Computed values

compound, space group, case, theory, remark, hole mass (harmonic mean over directions) [m_e]
Bi3AsSb4Se6Te6, "Pm, no. 6", -, PBEsol+D3(BJ), doubtful: the gap is so narrow that the bands may be inverted, 0.129
ordered Na0.5Li0.5Se0.25S0.75, "P3m1, no. 156", -, GGA-PBE, -, 1.421
rhombohedral bismuth triselenide, -, "free-standing 2D crystal, 3 layers thick", PBE+D3(BJ), -, 2.586
SnSi3O8, P2, -, GGA-PBEsol, doubtful, 1.377
cadmium mercury zinc telluride (CdHgZnTe3), "P1, no. 1", -, PBE+D3, -, 0.088
ZrGeSi4N8, "Pm, no. 6", -, r²SCAN, -, 1.329
3R-gallium monoselenide, -, "free-standing 2D crystal, 2 layers thick", r2SCAN+D3(BJ), -, 2.904
AlInSc2O6, R3, -, SCAN, -, 1.775
cesium rubidium tin iodide (Cs2RbSn3I9), "P-3m1, no. 164", -, PBE+D3, -, 0.049
ordered Ga0.5Al0.5InO3, "Cm, no. 8", -, PBE+D3(BJ), -, 2.919
ordered In0.4Ga0.2Al0.4As, "Cm, no. 8", -, GGA-PBE, -, 0.079
MgZnGeO4, "Imma, no. 74", -, LDA, doubtful, 1.300
HfZrTiSiO8, "Imm2, no. 44", -, LAK, -, 1.798
alpha-germanium(II) selenide, "Pnma, no. 62", -, LDA, doubtful, 0.250
ordered Mg0.25Cd0.25Hg0.25Zn0.25S, "P3, no. 143", -, LDA, -, 0.359
ScInGaAlO6, "R3, no. 146", -, WC, doubtful, 1.910